wurtzite GaN alloyed with Be and Ge at 25% and 25% of the cation sites, respectively, stress-free, Ga24Be12Ge12N48 SQS supercell, one configuration by DFT (LDA) (remark: not checked against measurements) -> electromechanical coupling coefficient k_t² 0.9 %
wurtzite GaN with Li on 8.33% of the cation sites and Zr on 16.7% of the cation sites, stress-free, one quasi-random Ga36Zr8Li4N48 cell by DFT-PBEsol (remark: not checked against measurements) -> electromechanical coupling coefficient k_t² 9.7 %
wurtzite GaN with 4.17% of the anions replaced by As, unstrained Ga48N46As2 supercell by DFT-HSE06 (remark: not checked against measurements) -> electromechanical coupling coefficient k_t² 1.5 %
wurtzite ZnS with Mg on 50% of the cation sites, stress-free, one quasi-random Zn24Mg24S48 cell by DFT (LDA) (remark: not checked against measurements) -> electromechanical coupling coefficient k_t² 2.6 %